Simulation summary

| Formula | Symmetry | Case | Method | Remark | Surface formation energy [J m-2] |
|---|---|---|---|---|---|
| Lu₂Sn₂O₇ | Fd-3m | (111) face | r2SCAN | - | 1.3 |
| Lu₇Bi₈RhO₃₂ | C2 | (001) face | r2SCAN | - | 1.0 |
| Sc₆Pd₇Ga₁₆ | Fm-3m | (100) face | r2SCAN | - | 1.2 |
| K₃InP₂ | Ibam | (121) face | r2SCAN | - | 0.3 |
| Ba₂Cu₂HfS₅ | C2/m | (51-3) face | r2SCAN | - | 0.4 |
| Sc₃PN | Pnma | (100) face | r2SCAN | - | 1.6 |
| NiRu2Al3 | Cmmm | (010) surface, no spin | r2SCAN | - | 2.4 |
| Sr₃Ni₂Al₉ | Immm | (031) face, without spin polarization | r2SCAN+rVV10 | perhaps lowered by a distortion | 1.0 |
| CaPd2P2 | I4/mmm | (110) surface | r2SCAN+rVV10 | - | 1.2 |
| ThWGe2 | Pnma | (101) surface | r2SCAN+rVV10 | - | 1.4 |
| Zr3AlN | Cmcm | (001) surface | r2SCAN | - | 2.0 |
| Sc₂MgN | R-3m | (10-14) face | r2SCAN | - | 1.2 |
| La3RhIr | C2/m | (201) surface | r2SCAN | - | 0.8 |
| Sc₄ZrO | C2/c | (301) face | r2SCAN+rVV10 | - | 1.6 |
| Zr₄Sb₃ | I-43d | (411) face | r2SCAN | - | 1.2 |
| Mg₁₅CdTe₈S₈ | C2 | (201) face | r2SCAN | - | 0.5 |